r2SCAN meta-GGA run on Mo7MnC4 in P1 finished: E_f = -0.11 eV atom⁻¹
r2SCAN+rVV10 run on CuPt-ordered InGaAs2 in R3m finished: E_f = -0.37 eV atom⁻¹
DFT (PBE) run on Cr2GeC MAX phase finished: E_f = -0.09 eV atom⁻¹
r2SCAN meta-GGA run on CsCl-type EuS finished: E_f = -2.12 eV atom⁻¹ [measured: EuS (rock-salt, Fm-3m): formation enthalpy = -443.5 kJ/mol (298 K)]
r2SCAN+rVV10 run on In2FeO5H in C2/c finished: E_f = -1.62 eV atom⁻¹
r2SCAN+rVV10 run on NiFe2S2 in C2 finished: E_f = -0.29 eV atom⁻¹
r2SCAN meta-GGA run on Co6Mn2MgGe4 in P6/mmm finished: E_f = -0.05 eV atom⁻¹
DFT (PBE) run on Au5TaHf4 in P4/n finished: E_f = -0.47 eV atom⁻¹